Simulation summary

Crystal  Space group  Case  Theory  Remark  Result
rocksalt MgO  -  Re-on-Mg substitution (Re_Mg), net spin 3 μB at charge +2 and 2 μB at charge +1  HSE06  such energies were too low in their lab check  E_em for electron capture at q = +2 (vertical, if radiative) 1.70 eV; E_opt (vertical), electron photoionization to the conduction band from charge +1 4.13 eV; vertical emission energy for radiative hole capture at charge state +1 2.41 eV; vertical valence-band-to-defect transition energy, initial charge +2 4.84 eV
4H-SiC  P63mc  vanadium (V, which isn't a vacancy) on Si's site next to interstitial F, 4H polytype, charge -1, spin 1/2, on the hexagonal site of Si, about Cs symmetry, nucleus: Si with 4 C at 1.89 to 1.91 Å, 3.11 Å from the atom with the most spin, mean of 2 alike  DD-PBE0 on HSE06 geometries  a mean over unlike nuclei or directions; the isotropic part lacks core polarization  ²⁹Si Fermi contact term -5.95 MHz; b(²⁹Si) (A∥ = a + 2b) -0.81 MHz
beta-Si3N4  -  Ag interstitial (Ag_i), charge 0, spin 1/2, about C3h symmetry, nucleus: Si with 4 N at 1.73 to 1.74 Å, 6.05 Å from the atom with the most spin, mean of 6 alike  r²SCAN on HSE06 geometries  the isotropic part lacks core polarization  ²⁹Si Fermi contact term -2.70 MHz; b(²⁹Si) (A∥ = a + 2b) -0.04 MHz
an As dangling bond (backed by two Ga and one In) near the interface of Al2O3 on In0.5Ga0.5As(110)  -  1.0 Å into the In0.5Ga0.5As from interface 1, the upper (110) face of In0.5Ga0.5As against Al2O3, total charge 0, reaction: As• + H2O → As-OH + H  r²SCAN+rVV10  one path at one site in one model; the released atom ends up bonded, not free; an end point may not be fully relaxed; the path dips below its start; not checked against measurements  energy change from the isolated neutral dangling bond and gaseous H2O to the initial state -0.35 eV
aqueous-phase hydrolysis of the Ti-O linkage by water in the Ti(OH)3-OTi(OH)3 cluster representing TiO2  -  2 further explicit waters, in pure water, hydrolysis  B3LYP-D4/C-PCM  this method missed its lab check; the metal has fewer neighbors than in many solids, so may react far more easily than its film; the metal may hold too few waters; ωB97M-V's barriers on metals are below measured ones; forms with a further bridge, which can be much lower, were left out  free energy rise between the two structures that determine the ωB97M-V barrier (25 °C) 53.6 kJ mol⁻¹
wurtzite GaN  P63mc  Ta on Ga's site, charge +1, spin 1/2, about Cs symmetry, nucleus: Ta with 4 N at 1.98 to 2.05 Å, part of the defect and with the most spin  r²SCAN on HSE06 geometries  transition-metal guests' couplings missed their lab check; the orbital term is left out, and may be large; the isotropic part lacks core polarization; in a test radical the isotropic part was over 25% off the all-electron value  axial component b of the ¹⁸¹Ta hyperfine tensor (A∥ = A_iso + 2b) 45.7 MHz
the reaction Pt(CH3)3(Cp)* → Pt(CH2)(CH3)2(Cp)* + H* on Si-terminated PtSi(011) (axes b < a < c) precovered with 5.7 I per nm²  -  1.58 nm² cell  rev-vdW-DF2  this method missed its lab check on clean surfaces' barriers; it binds differently on the clean surface  difference in gas-referenced transition-state energy between the covered and clean surfaces (covered − clean) 1.62 eV
diamond-cubic Ge  -  C-vacancy complex (V_Ge–C_Ge), at the measured lattice, charge -1, spin 1/2, about Cs symmetry, nucleus: Ge with 4 Ge at 2.44 to 2.45 Å, 6.43 Å from the atom with the most spin  PBEsol on HSE06 geometries  sensitive to the k-mesh; the isotropic part lacks core polarization  isotropic hyperfine coupling A_iso of the ⁷³Ge nucleus -1.60 MHz; ⁷³Ge dipolar hyperfine constant T (A∥ = a_iso + 2T) -0.80 MHz
Rh-on-Rh(100) thermal ALD with a cyclopentadienyl(butadiene)rhodium dose ahead of each O2 dose  -  doses: 10 Pa for 2 s then 100 Pa for 10 s, with 5 s purges  a mean-field microkinetic model on RPBE//rev-vdW-DF2 (worse than guessing on published processes)  this model missed its lab check; the precursor already loosens a ligand as it lands; the model has no sink for the precursor's carbon, so any that stays limits growth; saturation is unsure, as dense layers rebuild the surface; etching; that may be false, as this functional puts deposition too far uphill; the outcome rests on a by-product's vapour pressure, which is very unsure; etching may be this functional's error  net growth per cycle of rhodium at a deposition temperature of 400 °C -1.1 atoms/nm²
the aqueous cleavage of the Si-N bond of SiF3-N(CH3)SiH3 (a cluster model of SiCN) by acid hydrolysis with H3O⁺  -  3 further explicit waters, etchant at 1 mol/L, associative path  ωB97M-V/SMD//B3LYP-D4  this method missed its lab check  Gibbs free energy of association of the separated reactants into the reactant complex at 25 °C 33.9 kJ mol⁻¹; Gibbs free energy of the first intermediate (adduct) relative to the separated reactants at 25 °C 56.8 kJ mol⁻¹; Gibbs free energy of the second transition state (H transfer) relative to the separated reactants at 25 °C 62.1 kJ mol⁻¹; relative Gibbs energy of the adduct INT2 (25 °C, separated reactants as zero) 20.8 kJ mol⁻¹; Gibbs free energy of the third intermediate (adduct) relative to the separated reactants at 25 °C -2.2 kJ mol⁻¹; Gibbs free energy change from the separated reactants to the product complex at 25 °C -40.5 kJ mol⁻¹
amorphous In-Ga-Zn oxide (In:Ga:Zn = 1:1:2)  -  O atom (bonded to 1 In, 1 Ga and 1 Zn; 3.65 Å from the defect) at an O vacancy (charge +2; the missing O was bonded to 2 In and 1 Ga; nearest metals In at 2.3 Å, In at 2.3 Å, Ga at 3.2 Å, Ga at 3.3 Å and Ga at 3.3 Å)  LAK on r²SCAN geometries  such values missed their lab check; a learned potential made the glass; includes a lasting rearrangement of the glass  nuclear quadrupole coupling constant C_Q of ¹⁷O 3.59 MHz
α-Al2O3  -  vacancy-N pair (V_O–N_O), net spin 0 μB at charge +1 and 1 μB at charge 0  r2SCAN  from an extrapolated curve; such barriers missed their lab check, and real ones can be far lower  classical electron trapping barrier from configuration-coordinate potential energy curves, defect charge +1 before capture 1.08 eV
thermal ALD of NiSi on Ni/Si-terminated NiSi(010) (axes b < a < c) from NiCp2, then SiH2Cl2  -  doses: 10 Pa for 2 s then 100 Pa for 10 s, with 5 s purges  a mean-field microkinetic model on rev-vdW-DF2 (worse than guessing on published processes)  this model missed its lab check; growth from the precursor alone may be false; the model has no sink for the precursor's carbon, so any that stays limits growth; some by-products' volatility is assumed; no growth of NiSi, with solid SiC favoured; that may be false, as this functional puts deposition too far uphill  net growth per cycle of nickel at a deposition temperature of 100 °C 0.015 atoms/nm²; net growth per cycle of silicon at a deposition temperature of 100 °C 0.015 atoms/nm²
alpha-quartz SiO2  P3221  H-P pair (H_i–P_Si), net spin 1 μB at charge +1 and 0 μB at charge 0, in a metastable form at charge +1  DD-r²SCAN + one-dimensional multiphonon theory with HSE06 coupling  one charge is never the lowest (negative U); one vibration describes it poorly; from an extrapolated curve; such values missed their lab check badly, and real capture can be far faster  hole trapping cross-section at 300 K, direct multiphonon mechanism, trap charge 0 before capture 1.2e-17 cm²
baddeleyite (ZrO2)  -  As-on-O substitution (As_O), threefold O site, charge +5, As relaxed off the site, like an interstitial beside a vacancy, no free-carrier scattering, 1e20 defects/cm³  PBEsol (partly with r²SCAN force constants) + T-matrix and Boltzmann transport  the same calculation in r2SCAN missed its lab check on dopants that give free carriers; the defect's scattering is probably a little low; the host's anharmonic force constants fit less well than usual  average phonon-defect scattering rate at 1.5 THz 26 ns⁻¹; average phonon-defect scattering rate at 2 THz 170 ns⁻¹; average phonon-defect scattering rate at 3 THz 210 ns⁻¹; average phonon-defect scattering rate at 4 THz 260 ns⁻¹; average phonon-defect scattering rate at 6 THz 300 ns⁻¹; average phonon-defect scattering rate at 8 THz 310 ns⁻¹
indium gallium oxide (amorphous, 1 In per 2 Ga)  -  O atom (bonded to 2 In and 1 Ga at 1.89 to 2.02 Å), defect-free, quenched sample 5  r2SCAN  such values missed their lab check; a learned potential made the glass  nuclear quadrupole coupling constant C_Q of ¹⁷O 6.04 MHz; EFG tensor asymmetry 0.15